Simulation summary

Compound, Symmetry, Theory, Calculated density [g/cm^3], Energy relative to competing phases [meV/atom], Energy of cohesion [eV atom⁻¹], DOS at the Fermi level [per eV per atom]
TaNb2SnC2, P63/mmc, r2SCAN, 9.97, 32, 7.07, 0.40